Computed values

According to LAK on r²SCAN geometries, an O atom (bonded to 3 Ga at 1.83 to 2.09 Å) in amorphous indium gallium oxide with an atomic In:Ga ratio of 1:5 (quenched sample no. 4, free of defects) (remark: such values missed their lab check; a learned potential made the glass; the sign means little, as η is near 1) has a C_Q(¹⁷O) of 5.16 MHz.